Computed values

Crystal & Functional & Intra-adsorbate Si–Cl bond length [Å] \\
\hline
SiCl$_{2}$OCH$_{3}$/ZrSi$_{2}$(021) (c < a < b setting, Si-terminated) & rev-vdW-DF2 & 2.07 \\